Calculated properties

crystal; method; remark; Si-S bond length to the leaving ligand in the reactant [Å]; total Wiberg-Mayer bond index to the leaving ligand; net Bader charge on the leaving group in the reactant [e]; electronic bond dissociation energy without fragment relaxation [kJ mol⁻¹]
gas-phase reaction SiF4(SMe2) → SiF4 + Me2S; PBE0-D3(BJ); a ligand is only loosely held; 3.284; 0.08; 0.05; 25